{"compound": "(100)-oriented Ti6CoCu surface", "space_group": "I4/mmm", "system": "6.3 Å slab", "method": "DFT (PBEsol)", "workfunction [eV]": 4.1}
{"compound": "(100)-oriented Nb6Mo surface", "space_group": "C2/m", "system": "5.1 Å slab", "method": "DFT (PBEsol)", "workfunction [eV]": 4.1}
{"compound": "bixbyite yttria", "method": "optPBE-vdW", "calculated largest spacing between adjacent energy levels near the Fermi level [eV]": 4.305, "calculated energy gap between occupied and unoccupied states [eV]": 4.305, "experiment": "band gap = 5.6 eV (cubic)"}
{"compound": "Mg2CdZnTe4", "space_group": "Cm", "method": "DFT-LDA", "remark": "doubtful: it includes the strain energy of another functional's geometry", "Cd3ZnTe4–Mg3ZnTe4 mixing energy (Cm endmembers as reference) [meV atom⁻¹]": 0.986}